First-principles data

Q: What does r²SCAN give for Zn2TiF8 in C2/m?
A: The shear elastic modulus is 28.5 GPa, the elastic modulus (E) is 76.2 GPa, the Poisson ratio (ν) is 0.34, the density ρ is 4.24 g/cm3, the incompressibility K is 73.6 GPa and the elastic anisotropy index Aᵁ is 2.5.

Task: estimate the r²SCAN result for RhPt2Ge4 in C2/m.
Answer: avg. Im ε_inter for λ from 800 to 2500 nm 30